Calculations on a Ga atom (bonded to 5 O at 1.86 to 2.18 Å) in amorphous In-Ga oxide (In:Ga = 2:1) (defect-free, quenched sample 3) with HSE06 on r²SCAN geometries (remark: such values missed their lab check; a learned potential made the glass) yield a ⁷¹Ga quadrupole coupling C_Q (eQV_zz/h) of 15.9 MHz.